LC-ωPBE-D3(BJ)/SMD//B3LYP-D4 run on the aqueous oxidation of the Si-Ge bond of Si(GeH3)2(OH)-GeH3 (a cluster model of SiGe) by H2O2, 3 further explicit waters, etchant at 1 mol/L, an alternative to the lowest path found, multistep oxidation (remark: this method missed its lab check; ωB97M-V's barriers for Ge and SiGe are far above those from measured etch rates) finished: activation free energy at 25 °C (largest rise from the reactants or any earlier minimum) = 115.4 kJ/mol
ωB97M-V/SMD//B3LYP-D4 run on aqueous cleavage of the Si-O bond of Si(CH2NH2)(OH)2-OSiH3 (a cluster model of a low-k film or a silane's monolayer) by water (helped by H3PO4), 3 extra explicit H2O, [etchant] = 1 M, associative pathway (remark: this method missed its lab check) finished: activation free energy at 25 °C (largest rise from the reactants or any earlier minimum) = 50.4 kJ/mol, log₁₀(k_TST/s⁻¹) per bond (25 °C, [etchant] = 1 M) = 4.0
r²SCAN-D4/SMD//B3LYP-D4 run on aqueous oxidation of the Ge-H bond of GeH(GeH3)2-H (a cluster model of germanium) by H2O2 with F⁻, 3 extra explicit H2O, preassociated etchant at 1 mol/L, concerted oxidation (remark: this method missed its lab check; B3LYP-D4 and ωB97M-V disagree, so the saddle may be misplaced; ωB97M-V's barriers for Ge and SiGe are far above those from measured etch rates) finished: activation free energy at 25 °C (largest rise from the reactants or any earlier minimum) = 91.7 kJ/mol, log10 of the reaction rate per bond in 1/s from the Eyring equation at 25 °C with the preassociated etchant complex at 1 M = -3.3
ωB97M-V/C-PCM//B3LYP-D4 run on the aqueous cleavage of the Si-H bond of SiH(SiH3)2-H (a cluster model of silicon) by F⁻, 3 further explicit waters, etchant at 1 mol/L, associative path (remark: this method missed its lab check) finished: activation free energy at 25 °C (largest rise from the reactants or any earlier minimum) = 114.9 kJ/mol, log₁₀(k_TST/s⁻¹) per bond (25 °C, [etchant] = 1 M) = -7.3
ωB97M-V/C-PCM//B3LYP-D4 run on the aqueous cleavage of the In-O bond of In(OH)2(H2O)-OIn(OH)2(H2O) (a cluster model of In2O3) by NH2OH (by its O), 3 further explicit waters, etchant at 1 mol/L, an alternative to the lowest path found, a path on which the metal first binds the new group (remark: this method missed its lab check; the metal has fewer neighbors than in many solids, so may react far more easily than its film; the metal may hold too few waters; ωB97M-V's barriers on metals are below measured ones; forms with a further bridge, which can be much lower, were left out) finished: activation free energy at 25 °C (largest rise from the reactants or any earlier minimum) = 64.5 kJ/mol
ωB97M-V/SMD//B3LYP-D4 run on the aqueous cleavage of the Si-H bond of Si(SiH3)3-H (a cluster model of silicon) by HCl, 3 further explicit waters, etchant at 1 mol/L, its parts already together, direct path with no adduct (remark: this method missed its lab check) finished: activation free energy at 25 °C (largest rise from the reactants or any earlier minimum) = 101.6 kJ/mol, log10 of the reaction rate per bond in 1/s from the Eyring equation at 25 °C with the preassociated etchant complex at 1 M = -5.0
LC-ωPBE-D3(BJ)/SMD//B3LYP-D4 run on H3O⁺-assisted hydrolysis of Si(CH3)2(OH)–OSiH3 (a cluster mimicking low-k organosilica) at the Si–O bond in water, 3 extra explicit H2O, [etchant] = 1 M, associative pathway (remark: this method missed its lab check; probably too high, as the hydronium must stay beside the bond) finished: activation free energy at 25 °C (largest rise from the reactants or any earlier minimum) = 105.2 kJ/mol, log₁₀(k_TST/s⁻¹) per bond (25 °C, [etchant] = 1 M) = -5.6
PBE0-D3(BJ)/SMD//B3LYP-D4 run on the aqueous oxidation of the Si-H bond of SiH(SiH3)2-H (a cluster model of silicon) by Cl2, 3 further explicit waters, etchant at 1 mol/L, one-step oxidation (remark: this method missed its lab check) finished: activation free energy at 25 °C (largest rise from the reactants or any earlier minimum) = 44.3 kJ/mol, log₁₀(k_TST/s⁻¹) per bond (25 °C, [etchant] = 1 M) = 5.0
ωB97M-V/C-PCM//B3LYP-D4 run on the aqueous cleavage of the Si-O bond of Si(C3H7)(OH)2-OSiH3 (a cluster model of a low-k film or a silane's monolayer) by OH⁻, 3 further explicit waters, etchant at 1 mol/L, associative path (remark: this method missed its lab check) finished: activation free energy at 25 °C (largest rise from the reactants or any earlier minimum) = 53.1 kJ/mol, log₁₀(k_TST/s⁻¹) per bond (25 °C, [etchant] = 1 M) = 3.5
ωB97M-V/C-PCM//B3LYP-D4 run on aqueous cleavage of the Ge-Si bond of GeH-Si at a corner of a ten-atom cage cut from silicon and capped with H, as on a (111) face, with Si elsewhere (a cluster model of SiGe) by F⁻, 3 extra explicit H2O, [etchant] = 1 M, direct route, no adduct (remark: this method missed its lab check; ωB97M-V's barriers for Ge and SiGe are far above those from measured etch rates) finished: activation free energy at 25 °C (largest rise from the reactants or any earlier minimum) = 166.8 kJ/mol, log₁₀(k_TST/s⁻¹) per bond (25 °C, [etchant] = 1 M) = -16.4
PBE0-D3(BJ)/SMD//B3LYP-D4 run on acid-assisted hydrolytic rupture of the Si–F bond in SiH(SiH3)2–F (a cluster mimicking halogen-etched silicon) by the H3O⁺ ion in aqueous media, 3 extra explicit H2O, [etchant] = 1 M, associative pathway (remark: this method missed its lab check; probably too high, as the hydronium must stay beside the bond) finished: activation free energy at 25 °C (largest rise from the reactants or any earlier minimum) = 87.0 kJ/mol, log₁₀(k_TST/s⁻¹) per bond (25 °C, [etchant] = 1 M) = -2.4
PBE0-D3(BJ)/SMD//B3LYP-D4 run on oxidative attack of aqueous HO2⁻ on the Ge–Si bond of the GeH2(SiH3)–SiH3 cluster model of SiGe, 1 further explicit water, etchant at 1 mol/L, multistep oxidation (remark: this method missed its lab check; with so few waters the separated reactants lie too high, so the etchant seems too reactive; ωB97M-V's barriers for Ge and SiGe are far above those from measured etch rates) finished: activation free energy at 25 °C (largest rise from the reactants or any earlier minimum) = 31.0 kJ/mol, log₁₀(k_TST/s⁻¹) per bond (25 °C, [etchant] = 1 M) = 7.4